Compound & Space group & Case & Functional & Remark & Result \\
\hline
BeO with 25% cation-site Mg doping in the layered-hexagonal (h-BN-type) phase, layers held planar & - & relaxed lattice parameters and positions (zero stress), one Be₃₆Mg₁₂O₄₈ SQS, no configurational averaging & DFT (LDA) & not checked against measurements & energy relative to the wurtzite phase 251.6 meV per formula unit \\
reaction Ir(C2H4)2(Cp)* → Ir(C2H4)(Cp)* + C2H4* on Ir(111) precovered with 5.0 O per nm² & - & lateral cell area: 1.61 nm² & rev-vdW-DF2 & this method missed its lab check on clean surfaces' barriers; any barrier to entering the layer is left out & E_a,app (from the gas-phase reactant) 0.27 eV \\
V_O with added H near the a-ZrO₂/a-Al₂O₃ interface & - & z = 0.6 Å into amorphous ZrO₂, with z = 0 at interface 1 & DFT-r2SCAN & one site in one model; a nearby site is lower; a lower state of another sort isn't counted; not checked against measurements & energy required to remove the H atom to a free neutral atom at fixed defect charge +1 3.27 eV \\
vanadium disilicide (VSi₂) & P6₂22 & isolated 0.35 nm thick (101̄0) slab, 5-layer slab, Si-terminated on both sides, outermost Si–Si interlayer spacing 0.64 Å before relaxation, transport along [0001] at 300 K & PBEsol on rescaled r²SCAN geometries & not checked against measurements; functionals differ widely on its moments & G_ball/W (ΔE_F = +0.1 eV) 2.56 G₀/nm \\
α-Al2O3 & R-3c & C on Al's site next to Ge on Al's site, charge -1, spin 1/2, about C3 symmetry, nucleus: O with 4 Al at 1.89 to 2.00 Å, 2.67 Å from the atom with the most spin, mean of 3 alike & DFT-HSE06 & this charge is never the stable one & Fermi contact hyperfine coupling a_iso of ¹⁷O -36.6 MHz; ¹⁷O dipolar hyperfine coupling T (A∥ = a_iso + 2T) -6.42 MHz; nuclear quadrupole coupling constant of ¹⁷O 2.11 MHz; η_Q 0.38; integrated spin magnetization in the atom's Voronoi volume 0.051 electrons; N_s↑ − N_s↓ in the atom's PAW sphere 0.004 electrons \\
bcc tungsten & - & Au_{W}–V_{W} center, in the lowest-energy configuration along its migration path & DFT-PBEsol & this method missed its lab check & relaxation volume -5.0 Å³ \\
gaseous AlF3(CO) & - & name: carbonyltrifluoroaluminium & binary-encounter-Bethe (BEB) theory on G0W0 levels//ωB97X-D3(BJ) & not checked against measurements & electron-impact total ionization cross section (TICS) at 200 eV 7.46 Å²; electron-impact total ionization cross section (TICS) at 500 eV 4.87 Å²; electron-impact total ionization cross section (TICS) at 1000 eV 3.09 Å² \\
SiO₂(101) surface in the α-cristobalite phase with a silanol number of 4.9 OH/nm² (single silanols) & - & etch step (*CH2)SiF(CH3)2 + HF(g) + NH3(g) → *CH3 + NH3(g) + SiF2(CH3)2(g) (HF breaking the last Si-C back bond, with NH3 as the proton's relay), 1.63 nm² slab model & HSE06-D3(BJ)//r²SCAN+rVV10 with a CCSD(T) cluster correction & not checked against measurements; a proton is already shared or passed in the adsorbed state & total adsorption energy of the two co-adsorbed reactants (negative for exothermic adsorption) -1.34 eV \\